DFT results

formula; symmetry; functional; result
Zr3AlS; Cmcm; r2SCAN; "shortest Zr–S distance 2.46 angstrom; shortest Zr–Al distance 2.84 angstrom"
PaNbMoO6; P-31c; r2SCAN+U; "shortest Nb–O distance 2.04 angstrom; shortest Mo–O distance 2.17 angstrom; shortest Pa–O distance 2.21 angstrom"
MgPtSn2; Cmcm; r2SCAN; "shortest Pt–Sn distance 2.78 angstrom; shortest Mg–Pt distance 2.87 angstrom"
RhPtAgIn; F-43m; r2SCAN; "shortest Pt–Ag distance 2.77 angstrom; shortest Rh–Ag distance 2.77 angstrom; shortest Rh–In distance 2.77 angstrom"
CeAu2Al2; P4/nmm; r2SCAN; "shortest Au–Al distance 2.51 angstrom; shortest Ce–Au distance 3.37 angstrom"
CaHo2S4; Pnma; r2SCAN; "shortest Ho–S distance 2.70 angstrom; shortest Ca–S distance 2.87 angstrom"
VMo3Ga2C2; P3m1; r2SCAN; "shortest V–C distance 2.03 angstrom; shortest Mo–C distance 2.11 angstrom; shortest V–Ga distance 2.69 angstrom; shortest Mo–Ga distance 2.74 angstrom"
FeAmTeO6; P-31c; r2SCAN+U; "shortest Te–O distance 1.93 angstrom; shortest Fe–O distance 2.03 angstrom; shortest Am–O distance 2.39 angstrom"
Zr2V4Ga3C3; C2/c; r2SCAN; "shortest V–C distance 2.00 angstrom; shortest Zr–C distance 2.31 angstrom; closest Ga–Ga contact distance 2.63 angstrom"
Sn2TeSe3; Pmn21; r2SCAN+rVV10; "shortest Sn–Se distance 2.71 angstrom; shortest Sn–Te distance 2.89 angstrom"
CaYCo4P4; P4/mmm; r2SCAN; "shortest Co–P distance 2.21 angstrom; shortest Ca–P distance 2.98 angstrom; shortest Y–P distance 2.98 angstrom"
TlBiCd2O6; P2_1/c; r2SCAN; "shortest Bi–O distance 2.10 angstrom; shortest Tl–O distance 2.17 angstrom; shortest Cd–O distance 2.24 angstrom"
Pd3AuZn4; P4/mmm; r2SCAN; "shortest Pd–Zn distance 2.63 angstrom; shortest Au–Zn distance 2.76 angstrom"
GeSi; P2_1; r2SCAN; "closest Si–Si contact distance 2.35 angstrom; shortest Ge–Si distance 2.39 angstrom"
LaIr3Cu2; P6/mmm; r2SCAN; "shortest Ir–Cu distance 2.55 angstrom; shortest La–Cu distance 3.08 angstrom"
ScNi4Sb; F-43m; r2SCAN; "closest Ni–Ni contact distance 2.41 angstrom; shortest Ni–Sb distance 2.84 angstrom; shortest Sc–Ni distance 2.84 angstrom"
Nb5VIr2; P-4m2; r2SCAN; "shortest Nb–V distance 2.53 angstrom; closest Nb–Nb contact distance 2.54 angstrom; shortest Nb–Ir distance 2.81 angstrom"
MgIBr; P2_1/m; r2SCAN+rVV10; "shortest Mg–Br distance 2.68 angstrom; shortest Mg–I distance 2.90 angstrom"
In2AlF6; C2/m; r2SCAN; "shortest Al–F distance 1.79 angstrom; shortest In–F distance 2.11 angstrom"
V4C2AsP; P-6m2; r2SCAN; "shortest V–C distance 2.05 angstrom; shortest V–P distance 2.41 angstrom; shortest V–As distance 2.53 angstrom"
Ti2MoFe; Pmma; r2SCAN; "shortest Ti–Fe distance 2.57 angstrom; shortest Ti–Mo distance 2.65 angstrom"
Nb6RhIr; Pm-3; r2SCAN; "closest Nb–Nb contact distance 2.57 angstrom; shortest Nb–Ir distance 2.88 angstrom; shortest Nb–Rh distance 2.88 angstrom"
La4Ir2Sn3Ge2; C2/m; r2SCAN; "shortest Ir–Ge distance 2.56 angstrom; shortest Ir–Sn distance 2.68 angstrom; shortest La–Ge distance 3.12 angstrom"
C19H16O; Cc; r2SCAN+rVV10; "shortest C–H distance 1.08 angstrom; shortest C–O distance 1.22 angstrom; closest C–C contact distance 1.35 angstrom"
BaPbPdF6; Aea2; r2SCAN; "shortest Pd–F distance 1.98 angstrom; shortest Pb–F distance 2.53 angstrom; shortest Ba–F distance 2.63 angstrom"
YCuMnTe3; Cmcm; r2SCAN+rVV10; "shortest Cu–Te distance 2.58 angstrom; shortest Cu–Mn distance 2.63 angstrom; shortest Y–Te distance 3.09 angstrom"
Ni3ZnB2; C2/m; r2SCAN; "closest B–B contact distance 1.84 angstrom; shortest Ni–B distance 2.00 angstrom; shortest Zn–B distance 2.40 angstrom"
KPd2Bi2; C2/m; r2SCAN+rVV10; "shortest Pd–Bi distance 2.72 angstrom; shortest K–Pd distance 3.34 angstrom"
Ba2VCl6; P2_1/c; r2SCAN+U+rVV10; "shortest V–Cl distance 2.48 angstrom; shortest Ba–Cl distance 3.09 angstrom"
La3Ag4Al4; Immm; r2SCAN; "shortest Ag–Al distance 2.60 angstrom; shortest La–Al distance 3.35 angstrom; shortest La–Ag distance 3.36 angstrom"
TiPdAg2; P4mm; r2SCAN; "shortest Ti–Pd distance 2.69 angstrom; shortest Pd–Ag distance 2.88 angstrom; closest Ag–Ag contact distance 2.89 angstrom"
HoAgSe2; P2_12_12_1; r2SCAN; "shortest Ag–Se distance 2.71 angstrom; shortest Ho–Se distance 2.84 angstrom"